Computed values

* chalcopyrite CuAlSe2 [I-42d], +1% uniaxial strain along [001], other dimensions held: DFT-HSE06 CBM effective mass 0.16 mₑ
* AlNaSe4Si [I-4]: SCAN CBM effective mass 0.73 mₑ
* CFI3 [Pnma], on the lattice of CBr3F: r2SCAN+D3(BJ)+SOC CBM effective mass 1.00 mₑ
* MgPb4Se2Te3 [I4mm]: DFT-r2SCAN CBM effective mass 0.28 mₑ
* YOCl (yttrium oxychloride) [Pmmn]: r2SCAN+D3(BJ) CBM effective mass 0.90 mₑ
* Br6Cs2KMo [Fm-3m]: DFT-PBEsol CBM effective mass 1.53 mₑ
* Ba3Mg4Sb6Zn2 [P31m], -0.8% uniaxial strain along [11-20]: DFT-PBEsol CBM effective mass 0.30 mₑ
* HPS5Zn2 [P-1]: DFT-PBEsol (remark: doubtful) CBM effective mass 1.77 mₑ
* Cu3K2RbSb2 [R-3m]: DFT (LDA) CBM effective mass 0.39 mₑ
* C6H6In2F2O4 [P-1], at 2 GPa: AK13 CBM effective mass 1.45 mₑ
* AlLa2LuO6 [Pm], +1% uniaxial strain along [001]: DFT-PBEsol CBM effective mass 0.53 mₑ
* Mg2PbZnS4 [P3m1]: PBEsol+D3(BJ) CBM effective mass 0.70 mₑ
* F12MnSnTl4 [R-3m], -1% biaxial strain in the (0001) plane: DFT-PBEsol (remark: doubtful) CBM effective mass 7.86 mₑ
* HfH2S2 [C2/m], on the lattice of HfH2Se2: r2SCAN+D3(BJ) (remark: doubtful) CBM effective mass 0.75 mₑ
* AlCdSbSe [R3m]: DFT-PBEsol CBM effective mass 0.07 mₑ
* Bi2S9Si3 [P63/m]: SCAN CBM effective mass 0.82 mₑ
* SrNiO3 [P63mc], -1.5% biaxial strain in the (11-20) plane: DFT-r2SCAN (remark: doubtful) CBM effective mass 1.41 mₑ
* K2HgSiSe4 [I-42m], on the lattice of K2HgGeSe4: TPSS CBM effective mass 0.33 mₑ
* C22I14 [C2/m]: rVV10 CBM effective mass 0.84 mₑ
* HfO6PtSr2 [Fm-3m]: mBJ (remark: doubtful) CBM effective mass 0.47 mₑ
* C10H16N2O2 [P-1], at 1 GPa: BEEF-vdW (remark: doubtful) CBM effective mass 3.65 mₑ
* C3H9ClSi [P21/m], at 0.5 GPa: r2SCAN+rVV10 CBM effective mass 0.53 mₑ
* PbS2Te3Zn4 [Cm], on the lattice of CdZn4S2Te3: DFT-PBEsol (remark: doubtful) CBM effective mass 0.46 mₑ
* MoO8V2 [Cmm2]: DFT-r2SCAN (remark: doubtful) CBM effective mass 1.01 mₑ